Computed values

monoclinic SrMnGe2 (No. 11) was studied in DFT (r2SCAN) (remark: metallic, and in good metals electrons carry most of the heat), where its bulk-to-shear modulus ratio equals 2.01, its v_l equals 4.12 km/s, its S-wave velocity V_S equals 2.25 km/s, its average elastic wave velocity v_m equals 2.51 km/s, its Debye temperature equals 265 K and its κ_ph,min equals 0.60 W/(m·K).
Within hybrid DFT (HSE06), hexagonal LuPtAs (No. 194) is found to have a calculated band gap of 0.0 eV.